{"formula": "SiGe", "sg": "F-43m", "case": "struck Ge lattice atom, bonded to 4 Si, 144-atom cell at 0 K, kicked along [0.75 0.4 1], 54° from pointing at a bonded neighbour, on a line that passes 1.3 Å from the Ge atom 3.7 Å ahead, one trajectory after a recoil of 24.8 eV", "xc": "r2SCAN molecular dynamics", "displacement of the primary knock-on atom from its lattice site at 5.48 fs [Å]": 0.44, "displacement of the primary knock-on atom from its lattice site at 8.32 fs [Å]": 0.67, "displacement of the primary knock-on atom from its lattice site at 12.69 fs [Å]": 1.00, "displacement of the primary knock-on atom from its lattice site at 18.74 fs [Å]": 1.45, "displacement of the primary knock-on atom from its lattice site at 26.64 fs [Å]": 2.01, "displacement of the primary knock-on atom from its lattice site at 39.08 fs [Å]": 2.78}
{"formula": "MgO", "sg": "Fm-3m", "case": "struck O lattice atom, bonded to 6 Mg, 184-atom cell at 0 K, kicked along [-0.73 -0.14 -1], 37° from pointing at a bonded neighbour, on a line that passes 0.6 Å from the O atom 2.9 Å ahead, one trajectory after a recoil of 27.1 eV", "xc": "r2SCAN molecular dynamics", "displacement of the primary knock-on atom from its lattice site at 28.47 fs [Å]": 2.89, "displacement of the primary knock-on atom from its lattice site at 42.75 fs [Å]": 3.32, "displacement of the primary knock-on atom from its lattice site at 63.63 fs [Å]": 3.26, "displacement of the primary knock-on atom from its lattice site at 93.4 fs [Å]": 2.92, "displacement of the primary knock-on atom from its lattice site at 138.93 fs [Å]": 2.58}